Computed values

Y2Cu3Zn [R-3m, No. 166]; PBEsol (remark: without LO-TO splitting); highest phonon wavenumber at q = 0 (without LO–TO splitting) 208 cm-1
Sc2Al3 [P4/m, No. 83]; HISS+SOC; mean atomic volume 18.7 Å³/atom
MgHfSiO5 [Cc], at 4 GPa; HSE06+BSE; binding energy of the lowest zero-momentum exciton 0.851 eV; lowest bright exciton energy 5.479 eV; BSE refractive index at 589 nm 1.894
CdRuPdIn [F-43m, No. 216], in the unit cell of MgRuPdIn; PBEsol; lowest zone-center optical phonon frequency (negative if imaginary) 160.3 cm-1
HfSn3O8 [P-4m2], -1.5% uniaxial strain along [001]; HSE06; calculated energy band gap 4.02 eV
CsNaS [R-3m, No. 166]; HSE06; E_f -1.04 eV/atom
BeCu2 [I4/mmm], on the lattice of BeAu2; r2SCAN; product of resistivity and electron mean free path in the ab plane 8.328 10⁻¹⁶ Ω m²; out-of-plane (c-axis) ρλ product 9.399 10⁻¹⁶ Ω m²
BaCo2SbAs [I4mm, No. 107]; HSE06; second-order elastic constant C33 90.84 GPa; second-order elastic constant C44 52.15 GPa; ν (Hill average) 0.232; longitudinal wave velocity of the polycrystalline aggregate 4.377 km s⁻¹; vt (polycrystal) 2.585 km s⁻¹; elastic Debye temperature θD 310.4 K
ordered CdS0.2Te0.8 [R3m, No. 160], [1-100] axis strained uniaxially by -1.6%; r2SCAN; strain energy per atom 1.068 meV/atom; σ (uniaxial, tension positive) -0.636 GPa
CrAl2ScN [P4/mmm, No. 123]; PBEsol; near-Fermi-level density of states (DOS, window half-width ≈ 0.4 eV) 0.853 states/eV per atom; spin polarization around the Fermi energy -8.25 %
NbMo2Se2Te4 [P-6m2]; rVV10 (remark: without LO-TO splitting); highest phonon wavenumber at q = 0 (without LO–TO splitting) 272 cm-1
BeHg4S3Te2 [R3m, No. 160]; SevenNet-l3i5 (machine-learned potential); lowest zone-center optical phonon frequency (negative if imaginary) -77.72 cm-1